DFT results

Crystal; Space group; Case; Method; Remark; Electron affinity [eV]; measured
calcium magnesium nitride(0001) slab; P-3m1; outermost layer Mg, subsurface N, from the bulk band edges; r2SCAN; -; 0.39; -
Pr1 S6 Y3(100) slab; P21/m; outermost layer S, subsurface Y, from the bulk band edges; HSE06; 4f levels left out; 3.82; -
zinc citrate dihydrate(100) slab; P-1; outermost layer ZnO, subsurface H, from the bulk band edges; r2SCAN+rVV10; -; 1.95; -
Sr2CaSnTe4; P2/m; (001) surface, ending in half a plane of SrSn over 2 Te, from the bulk band edges; r2SCAN+rVV10; -; 1.45; -
SrAl2S4; Cccm; (011) surface, ending in 2 S over Al, from the bulk band edges; r2SCAN; -; 2.58; -
zinc orthostannate(110) slab; Cmmm; outermost layer Zn, subsurface O, from the bulk band edges; HSE06; -; 4.78; Zn2SnO4 (Fd-3m): electron affinity 4.1 eV
Ge1 S4 Si1(101) slab; I-4; outermost layer half a layer of S, subsurface S and Ge, from the bulk band edges; r2SCAN; -; 4.00; -
Ag1 La1 O4 Ti1(001) slab; P4/nmm; outermost layer Ag, subsurface O, from the bulk band edges; r2SCAN; -; 3.76; -
cesium nickel bromide(11-20) slab; P63/mmc; outermost layer Br, subsurface CsNiBr, from the bulk band edges; r2SCAN+U+rVV10; -; 3.94; -
BaCuO2(O2); P-1; (011) surface, ending in BaO over O, from the bulk band edges; r2SCAN; -; 3.63; -
Ba3NF3; P21/m; (100) surface, ending in F over Ba, from the bulk band edges; HSE06; -; 0.45; -
Ge1 P3 Rb5(100) slab; Pnma; outermost layer Rb, subsurface Rb, from the bulk band edges; HSE06; The ionisation energy lies outside the usual range, so it may be wrong; 0.34; -
ammonium beryllium phosphate(110) slab; Pna21; outermost layer half a layer of O, subsurface 2 H, from the bulk band edges; r2SCAN; -; 0.75; -
Ca6 Se8 Zr1(100) slab; Fm-3m; outermost layer Ca2ZrSe4, subsurface Se, from the bulk band edges; r2SCAN+rVV10; -; 3.46; -
orthorhombic germanium disulfide(111) slab; Fdd2; outermost layer S, subsurface Ge and S, from the bulk band edges; r2SCAN+rVV10; -; 4.01; -
AgCd2GaS4; I-42m; (101) surface, ending in half a plane of Ag over S, from the bulk band edges; r2SCAN; -; 4.56; -
As3 La1 Si1(100) slab; Pna21; outermost layer 2 As, subsurface Si, from the bulk band edges; r2SCAN; -; 4.38; -
Ge1 Mn1 S4(100) slab; C2/m; outermost layer 2 S, subsurface MnGe, from the bulk band edges; HSE06; -; 5.66; -
indium monoxide(100) slab; I4/mmm; outermost layer InO, subsurface InO, from the bulk band edges; r2SCAN; -; 3.89; -
Na1 Rb1 S1(101) slab; P4/nmm; outermost layer Rb, subsurface Na, from the bulk band edges; HSE06; -; 0.03; -
LiScS2; R-3m; (10-14) surface, ending in LiScS2 over LiScS2, from the bulk band edges; HSE06; -; 3.47; -
SnS; Cmc21; (130) surface, ending in S over Sn, from the bulk band edges; r2SCAN+rVV10; -; 4.27; SnS (Pnma): electron affinity 3.65 eV (single crystal, 300 K, XPS and IPES)
CuInSnSe4; I-4; (001) surface, ending in Sn over 2 Se, from the bulk band edges; HSE06; -; 3.76; -
H7 Li1 Mg2 Ru1(10-10) slab; P63/mmc; outermost layer Mg2H3, subsurface 4 H, from the bulk band edges; r2SCAN; -; 1.80; -
As2 Cd1 Ge1 K1(100) slab; P-1; outermost layer K, subsurface K and 2 As, from the bulk band edges; r2SCAN+rVV10; -; 1.73; -
Lu1 Se2 Tl1(0001) slab; R-3m; outermost layer half a layer of Tl, subsurface Se, from the bulk band edges; HSE06; -; 2.15; -
Al2 Cu2 S3 Se1(001) slab; C2; outermost layer S, subsurface Al, from the bulk band edges; r2SCAN; -; 3.70; -
In4Se3; Pnnm; (010) surface, ending in InSe over In and Se, from the bulk band edges; HSE06; -; 4.25; -
Ge1 O5 Sc2(10-1) slab; C2/c; outermost layer O, subsurface ScO, from the bulk band edges; HSE06; -; 2.55; -
Ag1 O8 Rh1 S2(101) slab; C2/m; outermost layer O, subsurface 3 O, from the bulk band edges; r2SCAN; -; 5.55; -
Cu1 La5 O7 S5 Ti2(101) slab; Pnma; outermost layer Cu, subsurface O, from the bulk band edges; r2SCAN; -; 3.03; -
Ag2 As1 Cu1 S4(110) slab; I-4; outermost layer S, subsurface AgAs, from the bulk band edges; HSE06; -; 5.14; -